First-principles data

Formula & Case & Method & Remark & Result \\
\hline
adsorbate-free amorphous HfO2 & reaction Ru(dmbd)(CO)3 → Ru(dmbd)(CO)2* + CO (Ru(dmbd)(CO)3 = tricarbonyl(2,3-dimethylbutadiene)ruthenium), surface cell area 1.19 nm² & rev-vdW-DF2//r2SCAN+rVV10 & this method missed its lab check on desorption; one patch of a glass that a learned potential made & desorption energy of the gaseous product 0.03 eV \\
hydroxylated rutile SnO2(110) carrying 4.7 terminal OH per nm² and 4.7 bridging OH per nm² & reaction O-H* + RuCp2 → O-Ru(C5H5)* + CpH (RuCp2 = bis(cyclopentadienyl)ruthenium), surface cell area 1.29 nm² & rev-vdW-DF2//r2SCAN+rVV10 & not checked against measurements; other bonds change too; sensitive to the slab's thickness & reaction energy (from the separated reactants to the adsorbed products) 0.61 eV; reaction energy (from the separated reactants to the separated products) 1.87 eV; desorption energy of the gaseous product 1.26 eV \\
TiN(111), with a full layer of O in the places of the next N, and H on one O in three & reaction Ru(C6H6)(chd) → Ru(C6H6)* + chd (Ru(C6H6)(chd) = (benzene)(1,3-cyclohexadiene)ruthenium), 0.93 nm² cell & rev-vdW-DF2//r2SCAN+rVV10 & not checked against measurements & reaction energy (from the separated reactants to the separated products) 1.48 eV \\
amorphous SiO2 surface with an OH density of 4.1 nm⁻² & reaction O-H* + Ir(MeCp)(chd) → O-Ir(MeCp)(chd·H)* (Ir(MeCp)(chd) = (1,3-cyclohexadiene)(methylcyclopentadienyl)iridium) at a full inhibitor layer of (dimethylamino)trimethylsilane (bound by SiMe3(NMe2) + H* → SiC3H9* + C2H7N; 2.8 per nm²), less one molecule per cell,, A = 1.45 nm², P = 10 Pa & transition-state theory on optB88-vdW//r2SCAN+rVV10 & not checked against measurements; one patch of a glass that a learned potential made; the product can fall back, so it assumes a further step that takes 1 s; the slab has a lower form; with estimated vibrations & log10 of the net rate per site in s⁻¹, ignoring competing reactions (150 °C) -20.3; log10 of the net rate per site in s⁻¹, ignoring competing reactions (250 °C) -19.4; log10 of the net rate per site in s⁻¹, ignoring competing reactions (350 °C) -18.7 \\
bare Cu(111) surface & reaction Ru(acac)2(CO)2 → Ru(acac)(CO)2* + acac* (Ru(acac)2(CO)2 = bis(acetylacetonato)dicarbonylruthenium) at a full inhibitor layer of aniline (bound by aniline → C6H6N* + ½ H2; 5.4 per nm²), less one molecule per cell,, A = 1.48 nm², P = 10 Pa & transition-state theory on r2SCAN+rVV10 & not checked against measurements; a higher saddle may lie on the way; a product has no bond to the surface, and might desorb; a surface atom is drawn up, over an unknown barrier; an unconfirmed saddle; the inhibitors move aside, over an unknown barrier; the product can fall back, so it assumes a further step that takes 1 s; with estimated vibrations & log10 of the net rate per site in s⁻¹, ignoring competing reactions (150 °C) -33.7; log10 of the net rate per site in s⁻¹, ignoring competing reactions (250 °C) -30.0; log10 of the net rate per site in s⁻¹, ignoring competing reactions (350 °C) -27.4 \\
clean (100) surface of TiC & reaction [C4H9S]* + Ru(tmm)(CO)3 → [C4H9S]Ru(tmm)(CO)2* + CO (Ru(tmm)(CO)3 = tricarbonyl(trimethylenemethane)ruthenium) at a full inhibitor layer of butanethiol (bound by BuSH → C4H9S* + H*; 2.5 per nm²), less one molecule per cell,, A = 1.21 nm², P = 10 Pa & transition-state theory on optB88-vdW//r2SCAN+rVV10 & not checked against measurements; with estimated vibrations & log10 of the net rate per site in s⁻¹, ignoring competing reactions (150 °C) -7.4; log10 of the net rate per site in s⁻¹, ignoring competing reactions (250 °C) -5.0; log10 of the net rate per site in s⁻¹, ignoring competing reactions (350 °C) -4.6 \\
bare W(110) surface & reaction Mo(cht)(CO)3 → Mo(cht)(CO)2* + CO* (Mo(cht)(CO)3 = tricarbonyl(cycloheptatriene)molybdenum) at a full inhibitor layer of ethanol (bound by EtOH → C2H5O* + ½ H2; 6.7 per nm²), less one molecule per cell,, A = 1.48 nm², P = 10 Pa & transition-state theory on r2SCAN+rVV10 & not checked against measurements; a higher saddle may lie on the way; a spectator ligand has slipped on or left its metal; from a constrained structure, not a true saddle; the reference layer relaxed to a lower form; with estimated vibrations & log10 of the net rate per site in s⁻¹, ignoring competing reactions (150 °C) -21.7; log10 of the net rate per site in s⁻¹, ignoring competing reactions (250 °C) -18.4; log10 of the net rate per site in s⁻¹, ignoring competing reactions (350 °C) -16.1 \\
bare Ru(0001) surface & reaction RuO4 → RuO3* + O* at a full inhibitor layer of butyltrihydroxysilane (bound by Si(nBu)(OH)3 → SiC4H11O3* + ½ H2; 5.1 per nm²), less one molecule per cell,, A = 1.57 nm², P = 10 Pa & transition-state theory on optB88-vdW//r2SCAN+rVV10 & not checked against measurements; from a constrained structure, not a true saddle; the adsorbed precursor is ionized, so this holds only at about one per cell; the reference layer relaxed to a lower form; the top may be a constrained point on the way into the layer; with estimated vibrations & log10 of the rate constant of the reaction from the adsorbed state in s⁻¹ (250 °C) 2.8 \\
Si0.5Ge0.5(100)-(2×1), with one H on each dimer atom & bis(cyclopentadienyl)ruthenium adsorbed, 1.22 nm² cell & transition-state theory on HSE06-D3(BJ)//r2SCAN+rVV10 & not checked against measurements; one random arrangement of the alloy & Arrhenius activation energy of molecular desorption (250 °C) 0.60 eV; log10 of the rate constant of molecular desorption in s⁻¹ (150 °C) 9.1; log10 of the rate constant of molecular desorption in s⁻¹ (250 °C) 10.5; log10 of the rate constant of molecular desorption in s⁻¹ (350 °C) 11.4; log10 of the rate constant of molecular desorption in s⁻¹ (450 °C) 12.0 \\
Cl-terminated Si(100)-(2×1), one Cl per surface dimer atom & reaction Cl* + HfCp(NMe2)3 → NMe2* + Hf(C5H5)Cl(NMe2)2 (HfCp(NMe2)3 = (cyclopentadienyl)tris(dimethylamido)hafnium), A = 1.18 nm², P = 10 Pa & transition-state theory on rev-vdW-DF2//r2SCAN+rVV10 & this method missed its lab check on sticking probabilities; a lower path may exist; an electron probably moves on adsorption & Arrhenius activation energy of the reaction from the adsorbed state (250 °C) 1.26 eV; log10 of the rate constant of the reaction from the adsorbed state in s⁻¹ (250 °C) -1.3 \\
bare Mo(110) surface & reaction [C3H4F3S]* + MoO2Cl2 → Cl* + [C3H4F3S]MoO2Cl at a full inhibitor layer of CF3C2H4SH (bound by CF3C2H4SH → C3H4SF3* + ½ H2; 5.9 per nm²), A = 1.54 nm², P = 10 Pa & transition-state theory on rev-vdW-DF2//r2SCAN+rVV10 & not checked against measurements; from a constrained structure, not a true saddle; its electronic state is in doubt; the top may be a constrained point on the way into the layer; with estimated vibrations & log10 of the net rate per site in s⁻¹, ignoring competing reactions (250 °C) -35.6; log10 of the net rate per site in s⁻¹, ignoring competing reactions (400 °C) -27.9; log10 of the net rate per site in s⁻¹, ignoring competing reactions (550 °C) -22.9 \\